Calculated properties

At the r2SCAN+rVV10 with HSE06 band edges level, Pnnm OsSb2(010) on F-43m InP(110) shows a VBM of OsSb2 relative to InP of 0.14 eV and a CBM of OsSb2 relative to InP of -0.36 eV.
According to HSE06+SOC, an In0.625Al0.375As0.375Sb0.625/InAs heterostructure grown on InAs(001) has a CBM of InAs relative to In0.625Al0.375As0.375Sb0.625 of -0.786 eV, a VBM of In0.625Al0.375As0.375Sb0.625 relative to InAs of 0.377 eV, a computed band gap Eg of In0.625Al0.375As0.375Sb0.625 of 0.708 eV and a computed band gap Eg of InAs of 0.300 eV.
According to r2SCAN+rVV10 with HSE06 band edges, Li2CN2 (101) [I4/mmm] contacted by NiGe (011) [Pnma] (remark: this method failed a lab check: a barrier's change between two metals on one substrate) has a barrier height ΦBn of 2.50 eV and a barrier height ΦBp of 2.42 eV.
According to DFT-r2SCAN, a ScSn2/Ge (110) stack has an interface energy of 0.04 J/m2.